4H-SiC(0001), with one H on each top Si atom, after replacing 12.2 H per nm² by F, cell area 0.98 nm² / r2SCAN+rVV10 (remark: a rebuilt layer, which a real surface needn't reach; from a provisional projection; on the hexagonally stacked one of this polytype's two terraces) / initial mean ICOHP of intact Si–C backbonds, surface Si later bonded to 1 added F -7.02 eV / mean ICOHP of remaining silicon–carbon back bonds after the modification at surface Si attached to 1 added F -7.28 eV